Formula  Case  Method  Nearest-neighbor F–Mg distance (6 Mg atoms) [Å]  Force constant k of the F–Mg stretch (6 nearest Mg atoms) [eV/Å²]
periclase (magnesium oxide)  point defect F_O, net charge +1 e  PBEsol  2.20  -0.2